{"formula": "Mo4Ti3ZrSi8", "sg": "C2", "case": "neutral C interstitial, 32-atom host supercell, chemical potentials taken from the elemental phases", "xc": "PET-MAD-S 1.6 (machine-learned potential)", "defect formation enthalpy ΔH_f [eV]": 0.5}
{"formula": "MnAu", "sg": "Pm-3m", "case": "neutral Au-site vacancy, 32-atom supercell, Mn-rich conditions", "xc": "GGA-PBEsol", "defect formation enthalpy ΔH_f [eV]": 1.6}
{"formula": "2H-NbLiS2", "case": "neutral S-site vacancy, 32-atom host supercell, chemical potentials taken from the elemental phases", "xc": "PET-OMat-S (machine-learned potential)", "defect formation enthalpy ΔH_f [eV]": 3.8}
{"formula": "Zr5HfN6", "sg": "P2/m", "case": "neutral N-site vacancy (site 2 of 4), 24-atom host supercell, chemical potentials taken from the elemental phases", "xc": "r²SCAN", "defect formation enthalpy ΔH_f [eV]": 3.5}
{"formula": "Ge5Si", "sg": "Cm", "case": "neutral Ge interstitial, under +1% of biaxial strain in the (001) plane, 30-atom cell, Si-rich", "xc": "PET-OMAD-S (machine-learned potential)", "defect formation enthalpy ΔH_f [eV]": 2.9}
{"formula": "beta-germanium nitride", "sg": "P6_3/m", "case": "neutral native Ge interstitial, 28-atom supercell, Ge-rich conditions", "xc": "PET-OMat-S (machine-learned potential)", "defect formation enthalpy ΔH_f [eV]": 4.3}
{"formula": "LiFeP", "sg": "P4/nmm", "case": "neutral Fe-on-Li antisite, 24-atom cell, from the pure elements", "xc": "r²SCAN", "remark": "doubtful: it includes the strain energy of another functional's geometry", "defect formation enthalpy ΔH_f [eV]": 1.3}
{"formula": "PdHfSi", "sg": "Pnma", "case": "neutral native Si interstitial, 24-atom host supercell, chemical potentials taken from the elemental phases", "xc": "PET-OMat-S (machine-learned potential)", "defect formation enthalpy ΔH_f [eV]": 3.9}
{"formula": "Pb5Se4Te", "sg": "C2/m", "case": "neutral Se on the Pb site (site 1 of 3), 30-atom host supercell, chemical potentials taken from the elemental phases", "xc": "GGA-PBEsol", "defect formation enthalpy ΔH_f [eV]": 2.0}
{"formula": "W2TiB6", "sg": "R-3m", "case": "neutral W on the Ti site, 36-atom host supercell, chemical potentials taken from the elemental phases", "xc": "PET-OMAD-S (machine-learned potential)", "defect formation enthalpy ΔH_f [eV]": 3.4}
{"formula": "LiPF6", "sg": "R-3", "case": "neutral Li interstitial, under +3% of biaxial strain in the (0001) plane (on the ordered crystal's own axes), 32-atom cell, from the pure elements", "xc": "GGA-PBEsol", "remark": "doubtful: it includes the strain energy of another functional's geometry", "defect formation enthalpy ΔH_f [eV]": 0.3}
{"formula": "hexagonal diamond (carbon)", "case": "neutral vacancy, 72-atom host supercell, chemical potentials taken from the elemental phases", "xc": "AIREBO (force field)", "defect formation enthalpy ΔH_f [eV]": 6.2, "experiment": "C (graphite, P63/mmc): vacancy formation energy 7 eV"}
{"formula": "Ge7C", "sg": "P-43m", "case": "neutral Ge vacancy (next to 4 Ge), 32-atom cell, Ge-rich", "xc": "SevenNet-l3i5 (machine-learned potential)", "defect formation enthalpy ΔH_f [eV]": 0.7}
{"formula": "MoWS3Te", "sg": "Imm2", "case": "neutral S on the Te site, 24-atom host supercell, chemical potentials taken from the elemental phases", "xc": "MACE-MPA-0+D3(BJ) (machine-learned potential)", "defect formation enthalpy ΔH_f [eV]": -1.5}
{"formula": "Ga2Al2SiO8", "sg": "C2/m", "case": "neutral Al vacancy, 26-atom cell, from the pure elements", "xc": "SevenNet-l3i5 (machine-learned potential)", "defect formation enthalpy ΔH_f [eV]": 12.0}
{"formula": "CdHgZnS3", "sg": "P3m1", "case": "neutral Zn vacancy, 24-atom cell, from the pure elements", "xc": "GGA-PBEsol", "remark": "doubtful: it includes the strain energy of another functional's geometry", "defect formation enthalpy ΔH_f [eV]": 3.7}
{"formula": "Pt2Hf2S7Se", "sg": "P1", "case": "neutral S-site vacancy (site 3 of 7), 24-atom host supercell, chemical potentials taken from the elemental phases", "xc": "LDA", "remark": "doubtful: it includes the strain energy of another functional's geometry", "defect formation enthalpy ΔH_f [eV]": 1.9}
{"formula": "AlGa3P3As", "sg": "R3m", "case": "neutral Al-site vacancy, 32-atom host supercell, chemical potentials taken from the elemental phases", "xc": "TPSS", "remark": "doubtful: it includes the strain energy of another functional's geometry", "defect formation enthalpy ΔH_f [eV]": 4.5}
{"formula": "Ga3AsSb2", "sg": "P3m1", "case": "neutral Cu interstitial, 24-atom host supercell, chemical potentials taken from the elemental phases", "xc": "optB88-vdW", "remark": "doubtful: it includes the strain energy of another functional's geometry", "defect formation enthalpy ΔH_f [eV]": 1.9}
{"formula": "strontium dialuminate", "sg": "C2/c", "case": "neutral native Sr interstitial, 24-atom host supercell, chemical potentials taken from the elemental phases", "xc": "r²SCAN", "remark": "doubtful: it includes the strain energy of another functional's geometry", "defect formation enthalpy ΔH_f [eV]": 2.5}
{"formula": "δ-molybdenum mononitride", "sg": "P6_3mc", "case": "neutral B interstitial, 32-atom supercell, Mo-rich conditions", "xc": "PET-MAD-S 1.6 (machine-learned potential)", "defect formation enthalpy ΔH_f [eV]": 3.0}
{"formula": "BaAlBO3F2", "sg": "P-62c", "case": "neutral Ba vacancy, 48-atom cell, from the pure elements", "xc": "LDA", "remark": "doubtful: it includes the strain energy of another functional's geometry", "defect formation enthalpy ΔH_f [eV]": 12.2}
{"formula": "Al2GaN3", "sg": "P3m1", "case": "neutral Al on the Ga site, +2% biaxial strain in the (0001) plane (cubic {111}), 24-atom supercell, referenced to the pure elements", "xc": "PET-OMat-S (machine-learned potential)", "defect formation enthalpy ΔH_f [eV]": -1.8}
{"formula": "MoW3GeSi7", "sg": "Pmm2", "case": "neutral Ge on the W site (next to 1 Ge and 9 Si), 24-atom host supercell, chemical potentials taken from the elemental phases", "xc": "GGA-PBEsol", "defect formation enthalpy ΔH_f [eV]": 5.0}
{"formula": "SnS2", "case": "neutral S vacancy in a sheet, 36-atom cell, Sn-rich", "xc": "GGA-PBE", "defect formation enthalpy ΔH_f [eV]": 1.0}
{"formula": "WTaS3Te", "sg": "P3m1", "case": "neutral W on the S site (site 2 of 3), 24-atom host supercell, chemical potentials taken from the elemental phases", "xc": "rev-vdW-DF2", "defect formation enthalpy ΔH_f [eV]": 4.4}
{"formula": "Al5GaSb6", "sg": "Pm", "case": "neutral Ga on the Sb site (site 3 of 6), 24-atom host supercell, chemical potentials taken from the elemental phases", "xc": "PBE+D3", "remark": "doubtful: it includes the strain energy of another functional's geometry", "defect formation enthalpy ΔH_f [eV]": 1.7}
{"formula": "MoWO6", "sg": "P4mm", "case": "neutral O-site vacancy (next to 1 W), 32-atom host supercell, chemical potentials taken from the elemental phases", "xc": "GGA-PBE", "defect formation enthalpy ΔH_f [eV]": 3.1}
{"formula": "Ba5Si3", "sg": "P4/ncc", "case": "neutral N interstitial, 32-atom cell, Si-rich", "xc": "r²SCAN", "defect formation enthalpy ΔH_f [eV]": -1.2}
{"formula": "CrAuS2", "sg": "R-3m", "case": "neutral Cr on the Au site, 32-atom host supercell, chemical potentials taken from the elemental phases", "xc": "WC", "remark": "doubtful: it includes the strain energy of another functional's geometry", "defect formation enthalpy ΔH_f [eV]": 0.1}
{"formula": "InAg4", "sg": "P-6m2", "case": "neutral In-site vacancy, 40-atom supercell, In-rich conditions", "xc": "GGA-PBEsol", "defect formation enthalpy ΔH_f [eV]": -0.1}
{"formula": "Pt4GeSi3", "sg": "Pmc2_1", "case": "neutral native Pt interstitial, 32-atom host supercell, chemical potentials taken from the elemental phases", "xc": "GGA-PBEsol", "remark": "doubtful: it includes the strain energy of another functional's geometry", "defect formation enthalpy ΔH_f [eV]": 1.2}